Simulation summary

According to DLPNO-CCSD(T)/CBS//B3LYP-D4 plus ωB97M-V/SMD solvation, the aqueous cleavage of the Si-H bond of Si(SiH3)(CH3)(OH)-H (a cluster model of silicon with carbon) by HF2⁻ (3 further explicit waters, etchant at 1 mol/L, associative path) (remark: this method missed its lab check; the change with temperature is unreliable) has a log10 k (Eyring, per bond, k in s⁻¹, 80 °C, 1 M etchant) of 1.7.
According to r2SCAN-D4/SMD//B3LYP-D4, the breaking of the germanium-germanium bond in Ge(GeH3)2(OH)-GeH3 (a molecular model of germanium) by the HF2⁻ ion in water (3 further explicit waters, etchant at 1 mol/L, direct path with no adduct) (remark: this method missed its lab check; the change with temperature is unreliable; ωB97M-V's barriers for Ge and SiGe are far above those from measured etch rates) has a log10 k (Eyring, per bond, k in s⁻¹, 80 °C, 1 M etchant) of -5.9.
At the PBE0-D3(BJ)/SMD//B3LYP-D4 level, the aqueous cleavage of the Si-Si bond of Si(BH3⁻)(SiH3)(OH)-SiH3 (a cluster model of silicon with boron) by F⁻ (3 further explicit waters, etchant at 1 mol/L, direct path with no adduct) (remark: this method missed its lab check; the change with temperature is unreliable; continuum solvation is poor at so high a charge) shows a log10 k (Eyring, per bond, k in s⁻¹, 80 °C, 1 M etchant) of -2.1.
At the LC-ωPBE-D3(BJ)/SMD//B3LYP-D4 level, the aqueous Si–Ge oxidation reaction between H2O2 and the SiH(SiH3)2–GeH3 molecular cluster model of SiGe (3 further explicit waters, etchant at 1 mol/L, multistep oxidation) (remark: this method missed its lab check; the change with temperature is unreliable; ωB97M-V's barriers for Ge and SiGe are far above those from measured etch rates) shows a log10 k (Eyring, per bond, k in s⁻¹, 80 °C, 1 M etchant) of -11.8.